Relaxed structures from a DFT study of interstitial O at the Si core of the Frank partial of vacancy type in SiC (P63mc)

They can include metastable forms and reference structures, such as a clean host or a free molecule. Learned potentials proposed many of the starting structures, and made any amorphous part.

The host after the guest has left (360 C and 360 Si atoms), relaxed in r2SCAN:
720
Lattice="15.9459 -19.0004 0.0069 16.0182 19.0004 0.1043 0 0 12.3107" pbc="T T T"
Si 21.267 -10.883 0.045
C 15.932 -9.071 0.033
Si 14.173 -8.363 0.027
Si 19.463 -8.444 0.047
C 14.181 -6.487 0.045
C 21.249 -8.994 0.053
Si 24.795 -8.026 0.074
C 19.457 -6.564 0.063
C 24.79 -6.149 0.08
Si 15.965 -5.933 0.058
Si 21.208 -5.891 0.07
Si 26.496 -5.209 0.079
C 16.006 -4.063 0.083
C 21.196 -4.043 0.083
C 10.695 -3.709 0.059
Si 17.766 -3.447 0.082
Si 22.925 -3.39 0.1
Si 12.532 -3.336 0.086
C 26.446 -3.236 0.084
C 17.838 -1.573 0.093
C 22.957 -1.572 0.139
Si 21.244 -0.968 0.097
Si 16.105 -0.938 0.113
C 16.113 0.928 0.118
C 21.269 0.876 0.078
Si 19.533 1.534 0.095
C 8.989 2.87 0.112
C 14.293 3.413 0.133
C 19.51 3.405 0.104
Si 10.733 3.752 0.139
Si 21.285 3.942 0.102
Si 16.033 4.056 0.114
C 10.692 5.612 0.106
Si 7.124 5.751 0.064
C 21.295 5.812 0.097
C 16.013 5.931 0.101
Si 23.093 6.296 0.105
Si 12.459 6.383 0.105
Si 17.776 6.565 0.094
C 7.13 7.658 0.065
C 12.468 8.264 0.09
C 17.77 8.458 0.084
Si 10.66 8.695 0.085
Si 15.993 9.081 0.084
C 10.659 10.58 0.072
C 12.675 -1.51 0.157
Si 10.967 -0.867 0.213
Si 14.38 1.552 0.161
C 24.786 3.077 0.171
C 11.034 0.921 0.27
Si 9.215 1.028 0.385
Si 24.846 1.225 0.352
Si 6.356 0.229 1.224
C 7.989 -3.322 1.408
Si 4.455 -2.308 1.425
C 4.496 -0.359 1.353
Si 0.798 0.33 1.446
Si 27.217 0.63 1.387
C 16.8 -16.748 1.489
C 18.63 -14.199 1.528
C 13.255 -14.02 1.521
Si 15.05 -13.477 1.527
C 15.051 -11.563 1.55
C 9.733 -11.104 1.536
Si 13.293 -10.816 1.549
C 7.941 -8.398 1.514
Si 11.508 -8.148 1.547
C 6.158 -5.682 1.483
Si 7.962 -5.23 1.468
C 2.626 -2.903 1.456
C 6.355 2.286 1.48
Si 2.678 2.88 1.48
Si 20.416 -13.517 1.55
C 20.406 -11.588 1.576
Si 18.611 -10.999 1.566
C 18.591 -9.103 1.581
C 13.263 -8.927 1.561
C 23.923 -8.742 1.607
Si 16.822 -8.46 1.578
Si 22.117 -8.305 1.598
C 16.824 -6.573 1.596
C 22.11 -6.435 1.61
C 11.507 -6.266 1.558
Si 18.587 -5.95 1.604
Si 13.325 -5.832 1.586
Si 23.863 -5.696 1.625
C 18.608 -4.079 1.622
C 13.379 -3.983 1.622
C 23.829 -3.867 1.644
Si 15.16 -3.42 1.626
Si 20.353 -3.433 1.627
Si 9.806 -3.011 1.601
C 29.094 -2.906 1.589
Si 25.439 -2.843 1.628
C 20.408 -1.573 1.648
Si 18.672 -0.949 1.643
C 30.895 -0.295 1.568
C 18.656 0.917 1.625
Si 22.092 1.434 1.639
C 27.401 2.577 1.623
Si 29.222 3.051 1.614
Si 8.041 3.312 1.626
C 22.12 3.296 1.648
Si 18.644 4.048 1.638
C 8.035 5.223 1.614
C 13.374 5.847 1.646
C 18.647 5.923 1.633
Si 25.762 6 1.638
Si 9.781 6.105 1.638
Si 15.128 6.54 1.639
Si 20.425 6.49 1.629
C 9.8 7.99 1.625
Si 7.984 8.379 1.606
C 15.122 8.428 1.626
C 20.422 8.376 1.622
Si 23.996 8.71 1.631
Si 13.328 8.953 1.626
Si 18.659 9.07 1.62
C 13.313 10.856 1.611
C 18.641 10.97 1.609
Si 11.504 11.322 1.607
Si 22.199 11.406 1.609
Si 16.857 11.634 1.607
C 11.481 13.25 1.6
C 16.838 13.557 1.593
Si 13.208 14.11 1.595
Si 18.636 14.171 1.585
Si 14.966 16.766 1.575
C 15.254 -1.555 1.657
Si 23.86 -1.08 1.696
Si 13.531 -0.914 1.692
C 13.557 0.929 1.715
Si 16.932 1.56 1.654
C 11.678 3.326 1.688
C 16.893 3.437 1.653
Si 23.91 3.757 1.685
Si 13.409 3.994 1.671
C 23.944 5.615 1.654
C 9.939 -1.178 1.783
C 23.838 0.744 1.822
Si 11.82 1.51 1.781
C 8.756 -0.068 2.037
C 7.279 -0.563 2.609
Si 7.174 -2.514 2.902
Si 3.57 0.305 2.925
C 14.053 -16.682 3.039
Si 15.888 -16.095 3.034
C 8.823 -5.957 3.026
Si 5.308 -4.953 3.014
C 5.341 -3.008 2.973
C 1.722 -0.324 2.969
C 3.596 2.237 3.008
Si 5.412 2.908 3.028
C 15.924 -14.171 3.061
Si 17.723 -13.556 3.071
Si 12.388 -13.298 3.066
C 17.721 -11.639 3.098
C 12.386 -11.385 3.081
Si 15.946 -10.969 3.094
Si 21.267 -10.886 3.122
Si 10.638 -10.573 3.076
C 15.93 -9.075 3.111
C 21.248 -8.999 3.13
C 10.596 -8.681 3.08
Si 14.172 -8.365 3.105
Si 19.465 -8.443 3.125
Si 24.796 -8.037 3.149
Si 8.841 -7.858 3.053
C 19.461 -6.56 3.141
C 14.18 -6.489 3.124
Si 15.964 -5.933 3.137
Si 10.649 -5.574 3.096
Si 26.498 -5.237 3.144
C 10.695 -3.709 3.137
C 26.448 -3.293 3.142
Si 28.121 -2.305 3.12
C 27.959 -0.24 3.07
Si 29.942 0.376 3.098
C 21.167 0.888 3.139
C 5.391 4.872 3.081
Si 7.124 5.75 3.141
C 7.13 7.657 3.142
C 10.662 10.575 3.147
C 21.302 10.836 3.15
C 15.971 10.985 3.149
Si 14.171 11.563 3.147
Si 19.537 11.58 3.145
C 14.139 13.507 3.134
C 19.524 13.502 3.127
Si 15.923 14.193 3.129
C 15.897 16.122 3.112
Si 17.725 16.751 3.097
C 24.792 -6.169 3.156
Si 21.213 -5.887 3.15
C 16.003 -4.063 3.163
C 21.207 -4.032 3.167
Si 17.762 -3.446 3.164
Si 22.938 -3.365 3.202
Si 12.532 -3.335 3.165
C 17.828 -1.573 3.184
C 12.675 -1.509 3.236
Si 16.098 -0.936 3.198
Si 21.256 -0.95 3.199
C 16.102 0.93 3.206
Si 19.47 1.542 3.168
Si 14.373 1.553 3.244
C 8.99 2.87 3.189
Si 26.543 3.315 3.186
C 14.29 3.413 3.213
C 19.486 3.414 3.178
Si 10.734 3.752 3.217
Si 21.251 3.976 3.171
Si 16.03 4.058 3.194
C 26.607 5.238 3.171
C 10.693 5.611 3.184
C 21.282 5.836 3.17
C 16.013 5.932 3.179
Si 23.083 6.31 3.186
Si 12.461 6.382 3.183
Si 17.776 6.567 3.173
C 23.081 8.188 3.172
C 12.47 8.261 3.168
C 17.771 8.46 3.162
Si 10.662 8.691 3.161
Si 21.325 8.943 3.162
Si 15.993 9.08 3.162
C 23.012 -1.515 3.278
Si 10.967 -0.867 3.291
C 11.036 0.921 3.348
C 24.7 3.09 3.262
Si 9.217 1.028 3.463
Si 24.238 1.331 3.558
Si 6.356 0.228 4.299
C 4.495 -0.359 4.427
Si 7.962 -5.23 4.546
C 7.989 -3.323 4.485
C 2.625 -2.904 4.53
Si 4.454 -2.309 4.501
Si 0.79 0.326 4.516
C 16.794 -16.752 4.563
C 18.627 -14.201 4.604
C 13.239 -14.041 4.601
Si 15.039 -13.49 4.604
Si 20.414 -13.519 4.627
C 15.044 -11.572 4.627
C 9.735 -11.106 4.613
Si 18.61 -10.999 4.642
Si 13.287 -10.824 4.624
C 13.261 -8.932 4.637
C 7.941 -8.398 4.593
Si 11.508 -8.149 4.624
C 11.507 -6.267 4.635
C 6.158 -5.682 4.561
C 30.879 -0.301 4.635
Si 22.08 1.524 4.611
C 6.355 2.285 4.556
Si 2.675 2.877 4.555
Si 14.96 16.761 4.647
C 20.405 -11.59 4.653
C 18.593 -9.102 4.659
C 23.923 -8.748 4.685
Si 16.823 -8.46 4.654
Si 22.114 -8.314 4.676
C 16.827 -6.573 4.673
C 22.105 -6.45 4.687
Si 18.59 -5.947 4.681
Si 13.324 -5.832 4.664
Si 23.857 -5.731 4.702
C 18.612 -4.076 4.701
C 13.377 -3.983 4.7
C 23.825 -3.921 4.719
Si 15.158 -3.419 4.706
Si 20.357 -3.426 4.706
Si 9.806 -3.011 4.678
Si 25.462 -2.976 4.7
C 29.09 -2.916 4.66
C 15.249 -1.554 4.739
C 20.417 -1.569 4.73
Si 18.676 -0.945 4.726
Si 27.15 0.532 4.683
C 18.648 0.921 4.717
Si 16.927 1.561 4.743
C 27.37 2.51 4.704
Si 29.194 3.022 4.691
Si 8.041 3.312 4.704
C 16.891 3.439 4.735
C 22.076 3.373 4.72
Si 18.641 4.051 4.722
C 8.035 5.223 4.691
C 23.938 5.64 4.745
C 13.375 5.846 4.725
C 18.646 5.926 4.715
Si 25.761 5.995 4.717
Si 9.782 6.104 4.716
Si 15.129 6.539 4.718
Si 20.423 6.496 4.714
C 9.802 7.988 4.703
Si 7.985 8.375 4.684
C 15.125 8.427 4.704
C 20.422 8.379 4.703
Si 23.996 8.71 4.712
Si 13.33 8.95 4.703
Si 18.658 9.071 4.7
C 13.315 10.853 4.688
C 18.64 10.971 4.687
Si 11.506 11.314 4.684
Si 22.198 11.405 4.688
Si 16.856 11.634 4.685
C 11.482 13.237 4.676
C 16.836 13.557 4.669
Si 13.206 14.103 4.67
Si 18.635 14.171 4.661
Si 24.162 -1.132 4.759
Si 13.528 -0.913 4.772
C 13.557 0.93 4.8
C 11.678 3.326 4.767
Si 23.875 3.798 4.777
Si 13.41 3.994 4.751
C 9.938 -1.177 4.86
C 25.216 0.429 4.865
Si 11.819 1.511 4.862
C 8.756 -0.068 5.115
C 7.278 -0.563 5.686
C 5.341 -3.008 6.05
Si 7.174 -2.514 5.979
C 1.727 -0.324 6.039
Si 3.572 0.305 5.998
C 14.058 -16.69 6.114
Si 15.889 -16.096 6.11
C 15.924 -14.172 6.137
Si 17.723 -13.556 6.146
Si 12.391 -13.299 6.145
Si 8.842 -7.857 6.13
C 8.823 -5.956 6.104
Si 5.307 -4.953 6.091
C 3.597 2.237 6.083
Si 5.412 2.908 6.105
C 17.721 -11.639 6.174
C 12.387 -11.385 6.161
Si 15.945 -10.97 6.169
Si 21.267 -10.888 6.2
Si 10.639 -10.572 6.153
C 15.93 -9.075 6.186
C 21.248 -9.003 6.208
C 10.597 -8.681 6.157
Si 14.172 -8.366 6.18
Si 19.468 -8.441 6.202
Si 24.799 -8.046 6.228
C 19.467 -6.554 6.218
C 14.181 -6.489 6.2
C 24.798 -6.183 6.234
Si 15.965 -5.932 6.213
Si 21.222 -5.879 6.226
Si 10.649 -5.574 6.173
Si 26.51 -5.255 6.231
C 16.004 -4.063 6.24
C 21.228 -4.014 6.239
C 10.694 -3.709 6.214
Si 17.764 -3.445 6.241
Si 12.531 -3.336 6.243
C 26.475 -3.323 6.232
Si 28.152 -2.326 6.21
Si 21.32 -0.933 6.237
C 28.079 -0.271 6.187
Si 29.977 0.359 6.19
C 21.24 0.9 6.171
Si 19.515 1.543 6.234
C 5.392 4.872 6.157
Si 7.124 5.749 6.219
C 7.131 7.656 6.22
C 12.472 8.26 6.246
C 17.771 8.459 6.242
Si 10.665 8.689 6.24
Si 21.325 8.942 6.245
Si 15.994 9.08 6.241
C 10.666 10.572 6.228
C 21.301 10.836 6.229
C 15.972 10.984 6.227
Si 14.171 11.561 6.225
Si 19.536 11.58 6.223
C 14.139 13.505 6.212
C 19.523 13.502 6.204
Si 15.924 14.192 6.205
C 15.899 16.121 6.185
Si 17.726 16.751 6.171
Si 22.968 -3.337 6.254
C 17.829 -1.572 6.261
C 12.672 -1.51 6.315
C 23.12 -1.437 6.29
Si 16.1 -0.936 6.278
C 16.111 0.93 6.296
Si 14.378 1.553 6.329
C 8.989 2.87 6.267
C 24.717 3.061 6.307
Si 26.559 3.313 6.251
C 14.293 3.413 6.294
C 19.493 3.415 6.261
Si 10.734 3.752 6.295
Si 21.252 3.985 6.262
Si 16.034 4.057 6.277
C 26.612 5.238 6.251
C 10.693 5.611 6.262
C 21.283 5.843 6.261
C 16.014 5.931 6.26
Si 23.085 6.312 6.279
Si 12.462 6.381 6.261
Si 17.777 6.566 6.255
C 23.082 8.19 6.256
Si 10.965 -0.867 6.37
C 11.034 0.921 6.428
Si 9.215 1.028 6.542
Si 24.486 1.237 6.536
Si 6.356 0.229 7.376
C 4.495 -0.358 7.504
C 16.804 -16.749 7.638
C 6.157 -5.682 7.638
Si 7.961 -5.229 7.624
C 7.988 -3.322 7.563
C 2.626 -2.903 7.608
Si 4.454 -2.308 7.578
Si 0.813 0.327 7.592
Si 22.203 1.484 7.634
C 6.355 2.286 7.634
Si 2.68 2.88 7.631
C 18.631 -14.199 7.68
C 13.251 -14.032 7.679
Si 15.048 -13.483 7.682
Si 20.416 -13.517 7.704
C 15.048 -11.566 7.705
C 20.406 -11.589 7.731
C 9.735 -11.102 7.689
Si 18.611 -10.998 7.718
Si 13.292 -10.817 7.699
C 18.593 -9.1 7.734
C 13.263 -8.928 7.712
Si 16.824 -8.458 7.729
C 7.942 -8.395 7.672
Si 11.508 -8.148 7.7
C 16.829 -6.57 7.749
C 11.507 -6.266 7.712
Si 13.325 -5.832 7.74
C 29.111 -2.925 7.746
C 30.935 -0.299 7.711
C 16.837 13.557 7.747
Si 18.635 14.171 7.739
Si 14.98 16.762 7.727
C 23.924 -8.747 7.765
Si 22.114 -8.313 7.752
C 22.106 -6.449 7.763
Si 18.594 -5.945 7.757
Si 23.858 -5.731 7.768
C 18.619 -4.073 7.774
C 13.377 -3.983 7.777
C 23.829 -3.922 7.777
Si 15.159 -3.42 7.782
Si 20.367 -3.418 7.773
Si 9.805 -3.011 7.756
Si 25.47 -2.98 7.775
C 15.249 -1.556 7.816
C 20.443 -1.556 7.77
Si 24.197 -1.129 7.848
Si 13.528 -0.914 7.85
Si 18.697 -0.947 7.788
Si 27.268 0.501 7.76
C 18.707 0.92 7.797
Si 16.961 1.559 7.824
C 27.402 2.518 7.78
Si 29.219 3.031 7.767
Si 8.04 3.312 7.781
C 11.678 3.326 7.845
C 22.123 3.331 7.784
C 16.902 3.436 7.816
Si 13.41 3.994 7.83
Si 18.652 4.045 7.805
C 8.035 5.223 7.769
C 23.955 5.609 7.823
C 13.374 5.846 7.804
C 18.649 5.922 7.797
Si 25.767 6.002 7.791
Si 9.782 6.104 7.794
Si 15.129 6.539 7.797
Si 20.427 6.491 7.801
C 9.802 7.989 7.781
Si 7.985 8.376 7.763
C 15.124 8.427 7.783
C 20.422 8.376 7.786
Si 23.997 8.714 7.791
Si 13.33 8.951 7.781
Si 18.659 9.07 7.78
C 13.316 10.854 7.768
C 18.64 10.97 7.765
Si 11.506 11.315 7.77
Si 22.199 11.406 7.766
Si 16.857 11.634 7.763
C 11.486 13.24 7.77
Si 13.214 14.1 7.754
C 9.937 -1.178 7.939
C 13.556 0.928 7.878
Si 11.819 1.51 7.94
Si 23.923 3.745 7.851
C 25.356 0.37 7.954
C 8.754 -0.068 8.193
C 7.277 -0.563 8.764
C 5.34 -3.007 9.128
Si 7.173 -2.514 9.057
C 1.738 -0.322 9.121
Si 3.577 0.306 9.079
C 14.084 -16.675 9.193
Si 15.905 -16.086 9.186
C 15.936 -14.162 9.215
Si 17.73 -13.551 9.223
Si 12.413 -13.276 9.222
C 12.396 -11.37 9.238
Si 15.951 -10.963 9.246
Si 10.642 -10.568 9.23
C 10.598 -8.679 9.235
Si 8.842 -7.855 9.209
C 8.823 -5.955 9.181
Si 5.307 -4.952 9.169
C 28.205 -0.251 9.239
C 3.6 2.239 9.161
Si 5.413 2.909 9.183
C 5.393 4.873 9.236
C 17.725 -11.635 9.251
Si 21.267 -10.885 9.279
C 15.932 -9.071 9.262
C 21.249 -8.998 9.287
Si 14.173 -8.363 9.257
Si 19.466 -8.441 9.279
Si 24.798 -8.034 9.308
C 19.464 -6.557 9.295
C 14.182 -6.487 9.277
C 24.796 -6.164 9.313
Si 15.966 -5.932 9.29
Si 21.217 -5.883 9.301
Si 10.649 -5.573 9.251
Si 26.507 -5.228 9.319
C 16.006 -4.063 9.315
C 21.219 -4.025 9.31
C 10.694 -3.709 9.292
Si 17.767 -3.445 9.314
Si 22.956 -3.361 9.307
Si 12.531 -3.336 9.32
C 26.471 -3.274 9.328
Si 28.181 -2.307 9.288
C 17.838 -1.573 9.325
C 23.064 -1.507 9.308
Si 16.106 -0.939 9.348
Si 21.316 -0.947 9.296
Si 30.036 0.366 9.259
C 21.382 0.895 9.273
Si 19.594 1.537 9.316
C 8.988 2.87 9.345
C 19.521 3.405 9.339
Si 26.614 3.379 9.321
Si 21.292 3.943 9.341
C 26.632 5.276 9.322
C 10.692 5.612 9.34
Si 7.124 5.75 9.297
C 21.298 5.814 9.338
C 16.014 5.93 9.337
Si 23.096 6.298 9.349
Si 12.46 6.383 9.339
Si 17.777 6.564 9.332
C 7.131 7.658 9.299
C 23.085 8.181 9.33
C 12.47 8.262 9.323
C 17.77 8.458 9.32
Si 10.662 8.693 9.319
Si 21.328 8.941 9.322
Si 15.993 9.08 9.319
C 10.663 10.577 9.308
C 21.303 10.835 9.307
C 15.973 10.984 9.305
Si 14.173 11.562 9.304
Si 19.537 11.58 9.301
C 14.143 13.504 9.294
C 19.523 13.502 9.282
Si 15.927 14.192 9.285
C 15.907 16.121 9.268
Si 17.733 16.753 9.251
C 12.672 -1.511 9.392
Si 10.965 -0.867 9.447
C 16.12 0.927 9.363
Si 14.384 1.552 9.401
C 24.789 3.01 9.387
C 14.295 3.412 9.37
Si 10.733 3.752 9.373
Si 16.036 4.056 9.353
C 11.033 0.921 9.504
Si 9.214 1.028 9.619
Si 25.103 1.167 9.654
Si 6.356 0.229 10.456
C 7.989 -3.322 10.641
C 4.496 -0.357 10.585
C 16.808 -16.745 10.719
C 7.942 -8.396 10.748
C 6.158 -5.681 10.716
Si 7.962 -5.229 10.701
C 2.627 -2.902 10.689
Si 4.455 -2.307 10.658
Si 0.821 0.33 10.675
Si 27.319 0.649 10.698
C 6.355 2.287 10.712
Si 2.682 2.883 10.711
C 18.632 -14.196 10.759
C 13.276 -13.997 10.755
Si 15.064 -13.464 10.759
Si 20.417 -13.516 10.783
C 15.058 -11.553 10.782
C 20.407 -11.587 10.809
C 9.735 -11.098 10.767
Si 18.612 -10.997 10.797
Si 13.298 -10.81 10.779
C 18.592 -9.101 10.812
C 13.265 -8.922 10.791
C 23.924 -8.74 10.843
Si 16.823 -8.458 10.808
Si 22.117 -8.304 10.83
Si 11.509 -8.147 10.779
C 16.826 -6.571 10.827
C 22.111 -6.435 10.841
C 11.507 -6.266 10.79
Si 18.59 -5.948 10.835
Si 13.325 -5.832 10.818
Si 23.864 -5.696 10.847
Si 20.362 -3.428 10.848
Si 9.805 -3.011 10.834
C 29.115 -2.918 10.827
C 20.432 -1.565 10.841
C 30.949 -0.294 10.796
Si 29.26 3.077 10.848
C 8.035 5.224 10.847
Si 7.984 8.38 10.841
C 13.313 10.858 10.846
C 18.642 10.969 10.842
Si 11.504 11.324 10.848
Si 22.2 11.407 10.843
Si 16.858 11.633 10.841
C 11.483 13.253 10.85
C 16.838 13.557 10.827
Si 13.215 14.106 10.833
Si 18.636 14.172 10.818
Si 14.986 16.766 10.809
C 18.614 -4.076 10.85
C 13.379 -3.983 10.854
C 23.834 -3.869 10.859
Si 15.161 -3.42 10.858
Si 25.452 -2.852 10.858
C 15.253 -1.556 10.889
Si 23.896 -1.101 10.927
Si 18.692 -0.95 10.859
Si 13.53 -0.915 10.925
C 13.556 0.927 10.949
C 18.713 0.917 10.856
Si 22.208 1.425 10.874
Si 16.966 1.558 10.888
C 27.463 2.626 10.864
Si 8.04 3.313 10.859
C 11.678 3.326 10.921
C 22.155 3.285 10.882
C 16.905 3.435 10.888
Si 23.949 3.727 10.916
Si 13.409 3.994 10.905
Si 18.658 4.041 10.876
C 23.961 5.597 10.886
C 13.373 5.847 10.88
C 18.651 5.918 10.869
Si 25.77 6.009 10.868
Si 9.781 6.105 10.871
Si 15.127 6.54 10.873
Si 20.431 6.481 10.87
C 9.8 7.99 10.859
C 15.122 8.428 10.859
C 20.424 8.37 10.859
Si 23.998 8.713 10.865
Si 13.328 8.953 10.859
Si 18.66 9.068 10.855
C 9.937 -1.178 11.016
C 23.968 0.71 11.032
Si 11.819 1.51 11.015
C 8.755 -0.068 11.27
C 7.278 -0.563 11.842
Si 7.174 -2.514 12.135
Si 5.308 -4.952 12.247
C 5.341 -3.007 12.207
C 1.731 -0.321 12.207
Si 3.574 0.307 12.161
C 3.598 2.239 12.241
C 14.081 -16.67 12.274
Si 15.904 -16.085 12.268
C 15.935 -14.161 12.294
Si 17.729 -13.551 12.303
Si 12.413 -13.269 12.297
C 17.725 -11.635 12.33
C 12.398 -11.365 12.315
Si 15.951 -10.962 12.327
Si 10.641 -10.57 12.309
C 10.597 -8.679 12.313
Si 8.842 -7.856 12.286
C 8.823 -5.956 12.259
Si 10.65 -5.573 12.329
C 28.145 -0.228 12.267
Si 30.012 0.374 12.321
Si 5.413 2.909 12.262
C 5.392 4.873 12.314
Si 17.73 16.753 12.332
Si 28.161 -2.289 12.351
Si 26.606 3.394 12.405
C 26.634 5.288 12.4
C 23.084 8.179 12.403
Si 21.328 8.94 12.395
C 21.303 10.834 12.383
C 15.972 10.985 12.382
Si 14.172 11.564 12.382
Si 19.538 11.579 12.378
C 14.143 13.507 12.372
C 19.524 13.502 12.36
Si 15.927 14.193 12.364
C 15.904 16.123 12.35
